When the etch step (*O)3SiF + HF(g) + H2O(g) → (*O)2SiF2 + *OH + H2O(g) (HF breaking the Si-O back bond, with H2O as the proton's relay) on α-cristobalite SiO2(101) with 4.9 F per nm² (1.63 nm² cell) is calculated with HSE06-D3(BJ)//r2SCAN+rVV10 with a CCSD(T) cluster correction (remark: r2SCAN+rVV10 missed its lab check on barriers; a lower path may exist), the E_act (adsorbed reactants → TS) is 1.11 eV, the E(TS) − E(separated reactants) is 0.37 eV and the reverse barrier height measured from the adsorbed product state is 0.71 eV.